With DFT-HSE06, we obtain for Sn on Bi's site in Bi2Ti4O11 (C2/c) a transition level above valence band (+1/-1) of 2.08 eV and a transition level below conduction band (+1/-1) of 1.51 eV. Calculations on N on Se's site in Zn4Se3S (P-43m) with r2SCAN with HSE06 band edges yield a transition level above valence band (0/-1) of 0.12 eV and a transition level below conduction band (0/-1) of 2.46 eV. With PBE0, we obtain for a Ga–Y defect pair (Ga_Hf–Y_Zr) in HfO4Zr (Pc, No. 7) (an ordered alloy) (remark: Ga_Hf–Y_Zr(-4) can rearrange into a lower defect; some electrons of Ga_Hf–Y_Zr(-4) may be the host's own; the host may rearrange around Ga_Hf–Y_Zr(-4)) a transition level above valence band (-2/-4) of 5.86 eV. Calculations on interstitial Sb (Sb_i) in CaSb2Zn2 (P-3m1, No. 164) with r2SCAN+rVV10 with HSE06 band edges (remark: further charges may be stable) yield a transition level above valence band (0/-1) of 0.01 eV and a transition level below conduction band (0/-1) of 0.49 eV.